Task: estimate the r2SCAN+D3(BJ) result for Al₂AuAgS₄ in No. 82.
Answer: calculated band gap 1.81 eV